First-principles data

Q: What does r2SCAN+rVV10 give for the reaction O-H* + O-SnMe3* → (O)2SnMe2* + CH4 (later ligand exchange; following O-H* + SnMe4 → O-SnMe3* + CH4; the grafted Sn is bonded to one O of the surface) on amorphous SiO2 with 4.1 OH per nm² (1.45 nm² cell) (remark: one patch of a glass that a learned potential made; charges from the smooth valence density)?
A: The Bader charge of the reacting O atom at the transition state is -1.47 e, the Bader charge of the reacting H atom at the transition state is 0.53 e, the Bader charge of the reacting Sn atom at the transition state is 1.89 e and the Bader charge of the reacting C atom at the transition state is -0.43 e.

Task: estimate the r2SCAN+rVV10 result for the etch step *Al + *OH + HF(g) + HF(g) → *Al-F + HF(g) + H2O(g) (HF turning OH into H2O, with a second HF as the proton's relay) on AlN(10-10) facet whose top Al atoms each carry one OH and whose top N atoms each carry one H (A_cell = 0.93 nm²) (remark: the surface is metastable, as it has a lower form; charges from the smooth valence density).
Answer: Bader charge of the reacting O atom at the transition state -1.47 e

Q: What does r2SCAN+rVV10 give for the etch step *Al + *OH + HF(g) + NH3(g) → *Al-F + H2O(g) + NH3(g) (HF turning OH into H2O, with NH3 as the proton's relay) on hydroxylated α-Al2O3(1-102) (4.1 nm⁻² terminal OH, 4.1 nm⁻² bridging OH) (A_cell = 1.22 nm²) (remark: the saddle covers only a later part of the step; charges from the smooth valence density)?
A: The Bader charge of the reacting O atom at the transition state is -1.38 e, the Bader charge of the reacting F atom at the transition state is -0.86 e and the Bader charge of the reacting N atom at the transition state is -1.29 e.

Task: estimate the r2SCAN+rVV10 result for the reaction H2O → OH* + H* (dissociative adsorption) on bare Co(0001) (0.84 nm² cell).
Answer: Bader charge of the reacting O atom at the transition state -1.18 e and Bader charge of the reacting H atom at the transition state 0.22 e

Q: What does r2SCAN+rVV10 give for the etch step *Ga + *OH + HBr(g) → *Ga-Br + H2O(g) (HBr turning OH into H2O) on GaN(0001) with 75% of the surface Ga atoms terminated by OH and 25% by H2O (1.05 nm² slab cell) (remark: other bonds change too; the polar slab has an unscreened field; the saddle covers only a later part of the step; the saddle may be that of another motion; the surface is metastable, as it has a lower form)?
A: The Bader charge of the reacting O atom at the transition state is -1.29 e, the Bader charge of the reacting Br atom at the transition state is -0.72 e and the Bader charge of the reacting H atom at the transition state is 0.62 e.

Task: estimate the r2SCAN+rVV10 result for the etch step *InBr2 + HBr(g) → *InBr2-Br + H (on 1 Br), where Br is shared with In (HBr splitting its H-Br bond; once the site has reacted with 2 HBr) on pristine (111) facet of bixbyite-phase In2O3 (A_cell = 1.78 nm²) (remark: the reference surface relaxed to a lower form; the site starts with other ligands than the equation's; charges from the smooth valence density).
Answer: Bader charge of the reacting O atom at the transition state -1.27 e, Bader charge of the reacting In atom at the transition state 1.89 e, Bader charge of the reacting Br atom at the transition state -0.39 e and Bader charge of the reacting H atom at the transition state 0.27 e

Q: What does r2SCAN+rVV10 give for the reaction O-H* + ZrCl4 → O-ZrCl3* + HCl (first ligand exchange) on InGaZnO4 (amorphous, OH coverage 6.9 nm⁻²) (A_cell = 1.16 nm²) (remark: one patch of a glass that a learned potential made; other bonds change too; charges from the smooth valence density)?
A: The Bader charge of the reacting O atom at the transition state is -1.26 e, the Bader charge of the reacting H atom at the transition state is 0.51 e, the Bader charge of the reacting Zr atom at the transition state is 2.50 e and the Bader charge of the reacting Cl atom at the transition state is -0.61 e.